{"compound": "Zn2GaAl3O8", "space_group": "R-3m", "system": "neutral Zn vacancy, 28-atom cell, from the pure elements", "method": "r²SCAN+rVV10", "remark": "doubtful: it includes the strain energy of another functional's geometry", "formation energy [eV]": 7.1}
{"compound": "TiPtSi", "space_group": "F-43m", "system": "(110) surface, 10.4 Å film", "method": "GGA-PBE", "mean distance to the nearest neighbour [Å]": 2.492, "distance between the film's outermost nuclei [Å]": 8.390, "shortest distance between two atoms [Å]": 2.418}
{"compound": "Si6C5Ge", "space_group": "P1", "system": "Bi_Ge defect, 1 out of 4", "method": "r²SCAN", "remark": "doubtful: it includes the strain energy of another functional's geometry", "substitution energy [eV]": 3.7}
{"compound": "NaLiO8Cl2(010) surface", "space_group": "Amm2", "system": "thickness t = 6.8 Å", "method": "GGA-PBE", "surface energy [J/m2]": 0.1}
{"compound": "GaAlO3", "space_group": "R32", "system": "N_O defect (site 1 of 2), 1 out of 24", "method": "PBE+D3", "net spin moment of the cell [μB]": 1, "largest spin moment on one atom [μB]": 0.824}
{"compound": "SiGe3C4", "space_group": "P-43m", "system": "Bi substituting for Si, 1 in 4", "method": "GGA-PBEsol", "remark": "doubtful: the moment doesn't fit the electron count, so bands are partly filled on this k-mesh", "calculated widest gap near the Fermi level [eV]": 1.382, "calculated gap between filled and empty levels [eV]": 0.000}
{"compound": "Al2PAs", "space_group": "Cm", "system": "(010) surface, 11.9 Å film", "method": "GGA-PBE", "surface energy [J/m2]": 0.8}
{"compound": "Si", "space_group": "I-43m", "system": "neutral V_Si defect (site 3 of 4), supercell of 46 atoms", "method": "GGA-PBE", "remark": "doubtful", "net spin moment of the cell [μB]": 0.215, "largest spin moment on one atom [μB]": 0.016}
{"compound": "BeBr2", "space_group": "P3121", "system": "B substituting for Be, 1 in 9", "method": "HSE06@PBE", "remark": "doubtful", "calculated widest gap near the Fermi level [eV]": 2.642}
{"compound": "Au3AgIn(11-20) surface", "space_group": "P3m1", "system": "thickness t = 4.6 Å", "method": "LDA", "remark": "doubtful", "density of states within about 0.2 eV of the Fermi level [states/eV per atom]": 0.273}
{"compound": "TaWMoP3", "space_group": "P3m1", "system": "neutral Ta_i defect, supercell of 24 atoms", "method": "r²SCAN", "density of states within about 0.4 eV of the Fermi level [states/eV per atom]": 0.427}
{"compound": "Ga3Al2Sb5", "system": "(11-20) film, about 9 Å thick ({110} on the underlying cubic axes), with P for the outermost Sb", "method": "PW91", "electron affinity [eV]": 4.4}